Calculated properties

1. orthorhombic Ca2Si: first-order quasi-harmonic phonons in HSE06 (with r²SCAN's k-mesh correction) HSE06 volume at 300 K including vibrational effects 28.16 A^3/atom, fraction of the positive contribution to thermal expansion canceled by modes with negative Grüneisen parameters at 300 K (HSE06) 3 %